Calculated properties

When Ta4Rh3 (P6/mmm) is calculated with PET-OMat-S (machine-learned potential), the bulk modulus is 222 GPa.

We ran DFT (PBEsol) on tetragonal Hf₂Sn (#139) and found that its bulk modulus is 123 GPa.

When orthorhombic Ba₂SrO₃ (#71) is calculated with SevenNet-0 (machine-learned potential), the bulk modulus is 68 GPa.

We ran MACE-MPA-0 (machine-learned potential) on hexagonal ordered KAgSe₀.₅Te₀.₅ (#187) and found that its bulk modulus is 22 GPa.

We ran MACE-MPA-0 (machine-learned potential) on orthorhombic Ca₂CuNiIn₄ (#38) and found that its bulk modulus is 49 GPa.

When tetragonal BaAuZnGa₂ (#119) is calculated with DFT (PBEsol), the bulk modulus is 62 GPa.

When orthorhombic La₂RuCuZn₄ (#38) is calculated with PET-MAD-S 1.6 (machine-learned potential), the bulk modulus is 74 GPa.

When trigonal Mg₃P₂ (#164) is calculated with DFT (PBEsol), the bulk modulus is 64 GPa.

When ZrGeTe (P4/nmm) is calculated with PET-OMAD-S (machine-learned potential), the bulk modulus is 94 GPa.

We ran DFT (PBEsol) on tetragonal TaRh₂Ga (#139) and found that its bulk modulus is 246 GPa.

We ran HSE06 hybrid DFT on tetragonal EuRhGa (#129) and found that its bulk modulus is 44 GPa.

When Li2PdSb (F-43m) is calculated with DFT (PBEsol), the bulk modulus is 76 GPa.

We ran DFT (PBEsol) on tetragonal MgCoGa (#107) and found that its bulk modulus is 89 GPa.

When monoclinic CdSn₂I₄Br₂ (#12) is calculated with rVV10, the bulk modulus is 18 GPa.

When monoclinic ordered In₀.₇₅Al₀.₂₅P₀.₇₅Sb₀.₂₅ (#8) is calculated with SevenNet-l3i5 (machine-learned potential), the bulk modulus is 56 GPa.

When NiAu4Ag (P4/mmm) is calculated with BEEF-vdW, the bulk modulus is 113 GPa.

We ran PET-OMat-S (machine-learned potential) on trigonal Ba₂MgS₃ (#164) and found that its bulk modulus is 48 GPa.

We ran DFT (PBEsol) on orthorhombic Ba₂CaF₆ (#71) and found that its bulk modulus is 67 GPa.

When rhombohedral ZrSn₂S₆ (#148) is calculated with DFT-LDA, the bulk modulus is 39 GPa.

When tetragonal ZrPd₃ (#139) is calculated with HSE06 hybrid DFT, the bulk modulus is 180 GPa.

When tetragonal Ti₄CuAl₃ (#123) is calculated with MACE-MPA-0 (machine-learned potential), the bulk modulus is 125 GPa.

We ran PET-OMat-S (machine-learned potential) on tetragonal ordered Ta₁.₇₅Nb₀.₂₅Pt (#107) and found that its bulk modulus is 205 GPa.

We ran MACE-MPA-0 (machine-learned potential) on Ti2W3C5 (Amm2) and found that its bulk modulus is 353 GPa.

We ran PET-OMat-S (machine-learned potential) on orthorhombic TiMo₂ (#65) and found that its bulk modulus is 191 GPa.

When orthorhombic Nb₄Cu (#69) is calculated with DFT (PBEsol), the bulk modulus is 178 GPa.

When orthorhombic TaW₂Mo (#71) is calculated with HSE06 hybrid DFT, the bulk modulus is 290 GPa.

When Sn4CdPbS2Te4 (Cm) is calculated with DFT (PBEsol), the bulk modulus is 49 GPa.

When hexagonal LiTaTe₂ (#194) is calculated with DFT (PBEsol), the bulk modulus is 57 GPa.

When tetragonal ZnRh₂NiC (#123) is calculated with MACE-MPA-0 (machine-learned potential), the bulk modulus is 196 GPa.

We ran r2SCAN meta-GGA on tetragonal Sc₃PTe₂ (#139) and found that its bulk modulus is 61 GPa.

We ran SevenNet-l3i5 (machine-learned potential) on cubic K₂AuI (#225) and found that its bulk modulus is 16 GPa.

When rhombohedral CdGa₄P₄S (#160) is calculated with PET-OMAD-S (machine-learned potential), the bulk modulus is 75 GPa.